Calculated properties

Crystal & Symmetry & Functional & Result & measured \\
\hline
Ti2Sn(PO4)3 & R-3c & r2SCAN+U & mn* parallel to the (001) plane 17 mₑ; electron effective mass along the c axis 4.6 mₑ & - \\
XeF2 & I4/mmm & r2SCAN+rVV10 & shear elastic modulus 10.6 GPa; Young modulus 26.4 GPa; Poisson's coefficient ν 0.25; theoretical density 4.65 g/cm3; hydrostatic bulk modulus 16.6 GPa; Ranganathan–Ostoja-Starzewski anisotropy index 0.90 & density 4.32 g/cm³ (body-centred tetragonal, 298 K), bulk modulus 9.8 GPa (solid, 298 K) \\
NbMoS4 & Cmm2 & r2SCAN+rVV10 & Nb-site Vzz -6.50 ×10²¹ V/m²; asymmetry parameter η of the Nb EFG tensor 0.13; modulus of the niobium nuclear quadrupole coupling e²Qq/h 50.3 MHz; max. NQR freq. (Nb) 8.36 MHz; Mo-site Vzz -6.74 ×10²¹ V/m²; asymmetry parameter η of the Mo EFG tensor 0.04 & - \\
YRhInAl4 & P4/mmm & r²SCAN & interband imaginary permittivity ε″ at 3 eV 18; interband imaginary permittivity ε″ at 5 eV 11 & - \\
La2RhSi & P2_1/m & r²SCAN & silicon 3p occupation number per atom 2.9; mean energy of the filled silicon 3p states measured from the Fermi level -2.38 eV & - \\
BaReH9 & P6_3/mmc & HSE06 & calculated lowest direct bandgap 5.03 eV; calculated SOC-corrected band gap 4.75 eV; calculated smallest same-k valence-to-conduction gap with SOC 4.75 eV & - \\
V3RhIr2 & P4/mmm & r²SCAN & vanadium 3d occupation number per atom 3.8; mean energy of the filled vanadium 3d states measured from the Fermi level -2.20 eV; rhodium 4d occupation number per atom 8.3; mean energy of the filled rhodium 4d states measured from the Fermi level -3.20 eV; iridium 5d occupation number per atom 7.9; mean energy of the filled iridium 5d states measured from the Fermi level -3.65 eV & - \\
WFePt4 & P4/mmm & r²SCAN & intraband plasma frequency 6.00 eV; Fermi velocity vF (rms) 5.97 ×10⁵ m/s; ρ·λ 8.82 ×10⁻¹⁶ Ω m²; smallest intraband plasma frequency 2.35 eV; ωp,max 7.16 eV; product of resistivity and electron mean free path along the most favourable axis 6.25 ×10⁻¹⁶ Ω m² & - \\